Crystal	Symmetry	Case	Method	Remark	Result
breakup of the free negative ion CF2ClI⁻ into CFClI and F⁻ fragments	-	-	ωB97M-V//ωB97X-D3(BJ)	not checked against measurements	0 K dissociation energy 2.92 eV
reaction GeHF2Cl(g) → GeHF2(g) + Cl(g)	-	-	PBE0-D3(BJ)//ωB97X-D3(BJ)	not checked against measurements	bond cleavage energy at 0 K 4.06 eV
CHCHCHCHCH adspecies on the Si-terminated (011) surface of PtSi (cell axes b < a < c)	-	-	r2SCAN+rVV10//rev-vdW-DF2	the same calculation in rev-vdW-DF2 missed its lab check	ΔE_form (ref. CH4(g) and H2(g)) 5.51 eV
isolated neutral As–Ru atom pair	-	zero of energy at infinitely separated atoms, lowest electronic state obtained	scalar-relativistic r2SCAN	not checked against measurements	interatomic potential energy U(r) at r = 1.3 Å 37.88 eV; interatomic potential energy U(r) at r = 1.4 Å 22.27 eV; interatomic potential energy U(r) at r = 1.5 Å 12.36 eV; interatomic potential energy U(r) at r = 1.6 Å 6.094 eV; interatomic potential energy U(r) at r = 1.8 Å -0.260 eV; interatomic potential energy U(r) at r = 2 Å -2.379 eV
amorphous In-Zn oxide (In:Zn = 1:3)	-	O atom (bonded to 4 Zn; 3.50 Å from the defect) at interstitial H (charge -1; as a hydroxyl; nearest metals Zn at 2.2 Å, Zn at 2.3 Å, Zn at 2.4 Å, Zn at 2.6 Å and In at 2.8 Å)	r²SCAN	not checked against measurements; a learned potential made the glass; it may ionize in a larger cell; metals trap two of the electrons, and in HSE06 such forms are almost never as stable as charge +1; without the cell's charged background, about 0.2 eV higher per unit of positive charge; with the core hole its sign may differ	initial-state O 1s core-level binding energy shift relative to the O average in the defect-free film -0.77 eV; O 1s binding energy shift without final-state effects, relative to the same atom in the absence of the defect -0.70 eV
trigonal N1 V2	P-31m	H interstitial defect (H_i), at 1 bar H2, assuming no compound formation	r²SCAN	not checked against measurements	log10 of the hydrogen solubility (atoms per host atom) at 100 °C -3.0; log10 of the hydrogen solubility (atoms per host atom) at 400 °C -3.5; log10 of the hydrogen solubility (atoms per host atom) at 800 °C -3.6
gas-phase reaction SrMe2 → SrMe + Me	-	-	PBE0-D3(BJ)	-	d(Sr-C) to the leaving ligand in the reactant 2.516 angstrom; overall Wiberg-Mayer bond order between the leaving ligand and the rest of the complex 0.46; relaxed force constant of the bond that breaks 93 N/m; net charge on the dissociating ligand in the undissociated reactant from Bader analysis -0.75 e; electronic bond dissociation energy without fragment relaxation 235 kJ mol⁻¹
the gas-phase dissociative electron attachment e⁻ + HfCp2F2 → HfCp2F + F⁻	-	-	PBE0-D3(BJ)//ωB97X-D3(BJ)	not checked against measurements	thermodynamic threshold energy at 0 K 2.85 eV
the reaction Mo(CO)5* → Mo(CO)4* + CO* on Mo(110)	-	-	RPBE//rev-vdW-DF2	this method puts whole depositions too far uphill	ΔE_rxn (species adsorbed separately) -0.50 eV
amorphous Si3N4 with surface densities of 4.3 NH2 and 4.3 NH per nm²	-	reaction N-H* + MoO2Br2 → N-MoO2Br* + HBr, 1.16 nm² supercell	r2SCAN+rVV10	its edge-sharing tetrahedra may be unusually reactive; one patch of a glass that a learned potential made; the slab has a lower form	d_Mo-N (new bond, product state) 1.91 angstrom
hydrolytic Si–N scission mediated by aqueous H2SO4 in a Si(NHSiH3)3-NH2 cluster representing silicon nitride	-	associative reaction path, 1 M etchant as a preformed complex, 3 added explicit waters	PBE0-D3(BJ)/SMD//B3LYP-D4	this method missed its lab check; ωB97M-V's Si-N barriers are far below those from measured etch rates	effective activation Gibbs energy at 25 °C (maximum rise above the lowest preceding minimum, reactants included) 42.6 kJ mol⁻¹; log10 of the reaction rate per bond in 1/s from the Eyring equation at 25 °C with the preassociated etchant complex at 1 M 5.3
single H atom inserted into amorphous TiSi	-	one simulation box, in the deepest energy well, surrounded by Ti at 1.86, 1.89, 1.92 and 1.93 Å	r²SCAN	a learned potential made the glass	H net atomic charge (Bader partitioning) -0.68 e; est. partial vol. of H 1.6 Å^3; maximum atomic displacement in the host (occurring for Ti) 0.10 angstrom